DFT results

Compound & Case & Theory & Remark & Energy of the final state relative to the neutral dangling bond alone, H2 in the gas and an electron at the conduction edge of Si [eV] \\
\hline
near-interface Si dangling bond with three Si back-bonds at SiO$_2$/Si(001) in model 3 & 0.8 Å into the Si from interface 2, total charge -1, reaction: Si-H + H in a bond of the channel → bare Si + H2 & HSE06 & one path at one site in one model; the bonds that change differ from those named; the products have a lower arrangement; this method missed its lab check & 0.53 \\